compound, system, functional, remark, initial-state part of the Ti 2p3/2 shift (relative to Ti bonded to 4 N in gaseous Ti(NMe2)4) [eV]
"bare Ge(100), with buckled dimers (p(2×2))", "Ti atom (bonded to 4 N, and to Ge of the surface) of intact adsorbed Ti(NMe2)4, coverage 0.78 per nm²", r2SCAN ΔSCF on r2SCAN+rVV10 geometries, not checked against measurements; less sure for a transition metal in a compound, 2.72